compound; symmetry; case; theory; remark; result
Sn2SSe; I41/amd; -; SCAN; -; volume per atom 25.7 Å3/atom
MnIrBr6; R-3; -; vdW-DF-cx; -; "density of states within about 0.4 eV of the Fermi energy 0.563 states/eV per atom; largest on-site spin moment 3.857 Bohr magnetons"
MgHg2TeSSe; P21, No. 4; -; PBEsol; without LO-TO splitting; highest-frequency Γ mode without LO–TO splitting 329 cm⁻¹
Cr4PtGaS8; F-43m, No. 216; -; PBEsol; -; E_f -0.65 eV atom⁻¹
BaRhZn2; R-3m, No. 166; -; r2SCAN; -; E_f -0.37 eV atom⁻¹
TiMoN2; I41/amd, No. 141; lattice fixed to that of TiNbN2; HSE06; -; density of states within about 0.2 eV of the Fermi energy 0.497 states/eV per atom
ZnInGaS3Te; P1, No. 1; -; PBEsol; -; "direction-averaged hole mass m_h (harmonic mean) 0.362 mₑ; isotropic shear modulus μ (Hill approximation) 21.38 GPa; aggregate Young's modulus Y (VRH) 54.42 GPa; frequency of the highest optical mode at Γ in the computed cell 331.1 cm⁻¹; Poisson's ratio from the Hill-averaged bulk and shear moduli 0.273; polycrystalline longitudinal sound velocity 3.866 km s⁻¹"
Zr2WTi3; R-3m, No. 166; -; HSE06; -; bulk elastic modulus 129 GPa
La5LuIn2N2; I4/mmm, No. 139; -; PBEsol; -; E_f -0.93 eV atom⁻¹
BaSnV2O8; P-3m1, No. 164; -; HSE06; -; computed direct band gap 5.097 eV
wurtzite ZnO; P63mc; +3% shear strain between [1-100] and [11-20]; BLYP; -; lowest optical phonon frequency at Γ (imaginary shown as negative) 82.33 cm⁻¹
Cd2HgSSe2; P3m1, No. 156; -; N12; doubtful: the gap is so narrow that the bands may be crossed or inverted; computed direct band gap 0.091 eV
CaNiPdSi2; I-4m2, No. 119; -; HSE06; -; volume per atom 16.3 Å3/atom
K2Na2MgZn3P4; Fmm2; +3% uniaxial strain along [100], other dimensions held; HSE06; -; "computed direct band gap 1.508 eV; E(ε) − E(0) 5.224 meV per atom; σ_uniaxial (tensile > 0) 2.434 GPa"
ScGaAl2N4; Cmmm, No. 65; under biaxial strain of -1% in the (100) plane; r2SCAN; -; "first-shell Al bond distance (max.) 2.109 Å; strain perpendicular to the (100) plane 0.472 %"
Be2Zn3Se4Te; R3m, No. 160; under biaxial strain of -3% in the (11-20) plane; SevenNet-0+D3(BJ) (machine-learned potential); -; lowest optical phonon frequency at Γ (imaginary shown as negative) 34.71 cm⁻¹
PbCd5Se6; R3; -; optPBE-vdW; -; direction-averaged hole mass m_h (harmonic mean) 0.999 mₑ
Hf2CS; R-3m; -; PBEsol; -; "lowest optical phonon frequency at Γ (imaginary shown as negative) 137.4 cm⁻¹; phonon-limited in-plane resistivity ρ_ab at 300 K 21.55 μΩ·cm; c-axis resistivity due to electron-phonon scattering at 300 K 122.6 μΩ·cm; electron-phonon mass enhancement parameter λ 0.384; mean free path of electrons at 300 K 8.096 nm"
HZnOF; Pnma, No. 62; -; optPBE-vdW; -; computed direct band gap 2.660 eV
ordered Sn0.875Ge0.125; Cm, No. 8; pressure: 4 GPa; PET-OMat-S (machine-learned potential); without LO-TO splitting; highest-frequency Γ mode without LO–TO splitting 223 cm⁻¹
Al2BP3; P3m1, No. 156; -; PBEsol; -; computed E_gap 0.83 eV
YZr2N3; P-3m1, No. 164; -; PBEsol; without LO-TO splitting; highest-frequency Γ mode without LO–TO splitting 498 cm⁻¹
MgScTi; I4mm, No. 107; -; HSE06; -; E_f 0.04 eV atom⁻¹
BeZnSe2; P3m1, No. 156; -4.5% axial strain in the [0001] direction; PBEsol; -; "E(ε) − E(0) 18.18 meV per atom; σ_uniaxial (tensile > 0) -6.498 GPa"